Simulation summary

Within r²SCAN+U, Sr6YCrB6O18 (R-3, rhombohedral) is found to have a ΔE_hull of 0.0 meV atom⁻¹ and a mass density of 4.31 g cm⁻³.
A vacancy on the Cu sublattice in CuLa3SiS7 (P6_3, hexagonal) was studied in r²SCAN with HSE06 band edges (remark: further charges may be stable), where its no-phonon line energy for electron trapping by the defect in charge state 0 equals 2.25 eV, its relaxation energy for electron capture in charge state 0 equals 0.31 eV, its mean energy of the phonons coupled to electron capture by a center of charge 0 equals 24 meV, its lower bound on the Huang–Rhys factor S for electron capture in charge state 0 equals 13.1, its classical barrier for electron capture by multiphonon emission at a center of charge 0 equals 3.02 eV and its emission peak energy for radiative electron capture in charge state 0 equals 1.94 eV.